Calculated properties

(101)-oriented alpha-cristobalite SiO2 with 4.9 Q3 Si-OH surface sites per nm², gain peak (mostly the N-N stretch of NH2 bonded to N) in the infrared difference spectrum (after less before, reacting groups only, field normal to the surface, 20 cm-1 line width) of the step O-MoCl4* + N2H4 → O-MoCl3(NHNH2)* + HCl (earlier: MoCl5 binds at O-H and loses Cl as HCl), lateral cell size 1.6 nm² | r²SCAN+rVV10 (remark: not checked against measurements; the product may have lower forms) | infrared intensity gained (per cell, as that of one line of the same height) 19 km/mol